Simulation summary

r2SCAN meta-GGA run on TaWSe4, atomically thin sheet finished: workfunction = 5.45 eV
r2SCAN meta-GGA run on hexagonal NiTe, (11-20) surface plane, 9.9 Å film finished: workfunction = 4.68 eV
DFT (PBEsol) run on Ag3Al4 (space group R3m), (11-20) surface plane, 7.3 Å film finished: workfunction = 4.24 eV
DFT (PBEsol) run on Zr3Cd, (111)-cut slab, about 8 Å thick, with Mg for the outermost Cd finished: workfunction = 4.13 eV
DFT (PBEsol) run on Ag2Cu, (0001)-cut slab, about 13 Å thick ({111} on the underlying cubic axes), with Au for the outermost Ag (remark: doubtful: the k-mesh, or the interpolation on it, may be too coarse) finished: workfunction = 4.93 eV
DFT (PBE) run on YInN2 (space group I4_1/amd), (0 0 1) surface plane, 9.4 Å film finished: workfunction = 3.87 eV
DFT (PBE) run on MgHg2 (space group I4/mmm), (110) surface, 13.8 Å film finished: workfunction = 3.96 eV
r2SCAN meta-GGA run on HfTiTaN3 (space group P3m1), (11-20) surface, 7.7 Å film finished: workfunction = 3.50 eV